With SevenNet-0 (machine-learned potential), we obtain for a neutral indium monovacancy (VIn) (site 2 of 2) in In₃Ga₅Sb₈ in #115 (pure-element reservoirs, 32-atom supercell) a formation energy of 1.21 eV.